DFT results

r2SCAN meta-GGA predicts that BaMg<sub>2</sub>Ag<sub>3</sub> in Cmcm has an atomic volume of 25 A^3/atom.